{"formula": "MnFe2Ge", "sg": "Fm-3m", "case": "(110) surface, 7.9 Å film", "xc": "DFT-PBEsol", "remark": "doubtful", "mean distance to the nearest neighbour [Å]": 2.385, "distance between the film's outermost nuclei [Å]": 6.280, "shortest distance between two atoms [Å]": 2.329}
{"formula": "MgTaGe", "case": "(001) film, about 14 Å thick (on the ordered crystal's own axes), with In for the outermost Mg", "xc": "DFT-PBEsol", "mean distance to the nearest neighbour [Å]": 2.754, "height between the outermost atoms [Å]": 11.72, "distance from a replaced site to the nearest atom of the rest of the film [Å]": 2.818}
{"formula": "Ir2Sc4Si", "case": "(0001)-oriented film, approximately 15 Å thick, indexed in the ordered unit cell, with Hf on the outermost Sc sites", "xc": "DFT-PBEsol", "mean distance to the nearest neighbour [Å]": 2.711, "height between the outermost atoms [Å]": 12.71, "distance from a replaced site to the nearest atom of the rest of the film [Å]": 2.723}
{"formula": "Sn2Te3", "sg": "R-3m, No. 166", "case": "ultrathin sheet, 2-layer-thick film", "xc": "r²SCAN+rVV10", "mean distance to the nearest neighbour [Å]": 2.981, "height between the outermost atoms [Å]": 17.75, "mean spacing of the layers [Å]": 10.44}